Computed values

Q: What does MACE-MPA-0 (machine-learned potential) give for SbBO3 (space group P21/m, No. 11)?
A: The volume is 14.6 Å³ per atom.